First-principles data

compound, symmetry, case, functional, remark, result
Si(001)–SiO2 interface model 3, -, "Si atom (bonded to 1 F at 1.59 Å, 2 O at 1.62 to 1.63 Å and 1 Si at 2.28 Å; bonded to the added F; 0.4 Å into the amorphous SiO2 from the interface) at a regular Si-Si bond with added 2 F (charge 0; 0.6 Å into the Si from the interface) in a stack", PBEsol ΔSCF on HSE06 geometries, atoms' shifts narrowly missed their lab check; one small model of the interface; atoms move off their sites; the frozen core made Si's shifts 12% too large in test molecules, "EB(Si 2p, with defect) − EB(Si 2p, same atom without defect) 1.14 eV; contribution of initial-state effects to the silicon 2p XPS shift compared with the same atom without the defect 0.49 eV; final-state contribution to the Si 2p core-level shift relative to the same atom without the defect 0.65 eV"
free-standing (110) slab of tetragonal (P42/nmc) ZrO2 with 3 cation layers, -, "indexed on a 3.6 × 3.6 × 5.2 Å cell, bare", r2SCAN+rVV10, "not checked against measurements; the film left that phase as it relaxed, and what it became depends on the search", average bond length d_avg in cation layer 1 from the surface (mean of both sides of the slab) 2.046 Å; average bond length d_avg in cation layer 2 from the surface (mean of both sides of the slab) 2.079 Å
W/Cl/W sandwich with bcc (110) leads and an Cl coverage of 7 atoms/nm², -, "listed from the bottom up, close-packed rows parallel", r2SCAN + Landauer transport, this method missed its lab check on sharp joins of pure metals; an idealized interface; a lower structure may exist, resistance-area product 1.53 fΩ m²; mean electron reflectivity 55.0 %; Landauer–Büttiker conductance per unit area 0.3600 ×10¹⁵ S/m²
the gas-phase protolysis SiCl4 + CH3CH(CH3)OH → SiCl3OCH(CH3)2 + HCl, -, -, transition-state theory with Eckart tunneling on ωB97M-V//ωB97X-D3(BJ), "this method missed its lab check on rates; part of the path wasn't followed, so the barrier may be higher", log10(k∞/k_coll) at 100 °C -13.5; log10(k∞/k_coll) at 200 °C -11.9; log10(k∞/k_coll) at 300 °C -10.9; log10(k∞/k_coll) at 400 °C -10.1
Li2Pd, P6/mmm, r2SCAN structure, LAK + Boltzmann transport with a constant mean free path, the same calculation in r2SCAN missed its lab check; the lattice has imaginary phonons at 295 K in one or more functionals; so anisotropic that a polycrystal's value can lie far from the mean, apparent carrier density 1/(e·abs(⟨RH⟩)) at 295 K 2.93 ×10²² cm⁻³; ratio of Hall mobility to mean free path (in nm) at 295 K 1.70 cm² V⁻¹ s⁻¹
β-Si3N4, -, "interstitial Au atom, charge 0, spin 1/2, about C3h symmetry, nucleus: Si with 4 N at 1.73 to 1.77 Å, 2.7 Å from the atom with the most spin, mean of 3 alike", HSE, -, spin density integrated over the atom's Voronoi cell 0.012 electrons; integrated d spin density inside the atomic PAW sphere 0.002 electrons
β-Ga2O3, C2/m, "P on O's site, charge +2, spin 1/2, on the O site with 3 Ga at a mean 1.91 Å, about C1 symmetry, nucleus: O with 4 Ga at 1.89 to 2.14 Å, 3.03 Å from the atom with the most spin", HSE, this charge is never the stable one, ¹⁷O A_iso -19.1 MHz; ¹⁷O anisotropic hfi parameter (A∥ − a)/2 -6.77 MHz; e²qQ/h for ¹⁷O -2.60 MHz; asymmetry parameter η 0.37; spin density integrated over the atom's Voronoi cell 0.044 electrons; local s-channel spin population (PAW-sphere projection) 0.002 electrons
a-In–Ga–Zn–O with cation ratio In:Ga:Zn = 2:1:2, -, "In atom (neighbours O at 2.03, 2.05, 2.12, 2.23 and 2.43 Å; nearest metal Zn at 3.15 Å; 2.76 Å from the defect) at interstitial H (charge +1; as a hydroxyl; nearest metals Zn at 2.4 Å, Zn at 2.5 Å, In at 2.8 Å, Ga at 3.0 Å and In at 3.1 Å)", HSE06 on r2SCAN geometries, "such values missed their lab check, which had only other elements; a learned potential made the glass", ¹¹⁵In nuclear quadrupole coupling constant (C_Q) -317 MHz; electric field gradient asymmetry parameter 0.78
α-Al2O3, No. 167, "pair made of a C atom occupying an Al lattice site and a C atom occupying an Al lattice site, in its lowest form at each charge", HSE, the supercell may bias an open shell's anisotropy; not checked against measurements, "ε(+3/+2) − E_VBM at ΔV/V = -1.5% (hydrostatic) 0.228 eV; ε(+3/+2) − E_VBM at ΔV/V = +1.5% (hydrostatic) 0.342 eV; defect level E(+3/+2) − Ev, (001) biaxial strain of -2% 0.098 eV; defect level E(+3/+2) − Ev, (001) biaxial strain of +2% 0.285 eV; defect level E(+3/+2) − Ev in the most stable orientation, uniaxially stressed along [100] to -1% strain 0.240 eV; defect level E(+3/+2) − Ev in the most stable orientation, uniaxially stressed along [100] to +1% strain 0.274 eV"
polar orthorhombic ZrO2 with Ge substituting for 6.25% of the cations, -, "(111) film at 0% biaxial strain, one quasi-random Zr30Ge2O64 cell, lowest unconstrained path found for polarization reversal in 32 formula units", r2SCAN+rVV10, not checked against measurements; the path passes a structure below both polar states, polarization switching barrier 6.2 meV per formula unit
Ca adatom on the Ca-terminated C15 Al2Ca(311) surface, -, "ideal cut, lowest-energy termination", r²SCAN, not checked against measurements; uses lower magnetic states in which it wasn't relaxed; this ideal face wouldn't be stable in equilibrium, "effective formation energy (stoichiometric bulk reference, 300 °C) 0.32 eV"
"e + MoOCl3 → O + MoCl3+ + 2e (dissociative ionization, gas phase)", -, -, CCSD(T)//ωB97X-D3(BJ), not checked against measurements; some of this molecule's thresholds have a large triples correction, thermochemical reaction threshold ΔE(0 K) 15.13 eV